First-principles data

Compound	Space group	Case	Functional	Remark	Result
RbCuCrN2	#115	-	PET-OMat-S (machine-learned potential)	-	lowest optical phonon at the zone centre (negative if imaginary) 55.69 cm⁻¹
B2 PdMn	#221	-	r²SCAN	-	magnetic moment 0.0 μB/atom
Mg2SnGeO6	#146	-	LDA	-	formation energy -2.5 eV/atom
Ga8P3As5	#38	-	PBEsol	-	volume 22 Å³/atom
InGaAlSb3	#156	-	PBEsol	doubtful	shear modulus (Hill average) 17.45 GPa; Young's modulus (Hill average) 46.76 GPa; elastic constant C11 70.86 GPa; elastic constant C12 48.48 GPa; elastic constant C13 26.63 GPa; elastic constant C33 92.71 GPa
MoCrO6	#6	-	PBE+D3(BJ)	doubtful	electron effective mass 3.30 m_e
SeBr4	#19	-	PBE+D3(BJ)	-	electron effective mass 0.77 m_e
Ti2CN	Cmmm	+3% shear strain between [100] and [010]	LAK	-	density of states within about 0.4 eV of the Fermi level 0.291 states/eV per atom
AuSn4	#68	+2.4% strain along [001], no Poisson relaxation	LDA	-	mean distance to the nearest neighbour 2.861 Å; shortest distance from Au to its first shell of neighbours 2.861 Å; longest distance from Au to its first shell of neighbours 2.878 Å
MgZn3Se4	#166	-	SevenNet-l3i5 (machine-learned potential)	-	formation energy -0.6 eV/atom
B6N5P	#8	-1.2% (001) biaxial strain	GFN1-xTB (tight binding)	-	energy relative to the unstrained cell 4.613 meV/atom; mean in-plane stress, positive in tension -9.211 GPa
InGa2AlO6	#146	-	MACE-MPA-0 (machine-learned potential)	-	bulk modulus 184 GPa